Compound, Symmetry, Method, Remark, Formation energy [eV atom⁻¹]
Ru3Sb (ruthenium antimonide), "P63/mmc, #194", WC, doubtful: it includes the strain energy of another functional's geometry, 0.25
Nb2CSi, Pmm2, PET-MAD-S 1.6 (machine-learned potential), -, -0.28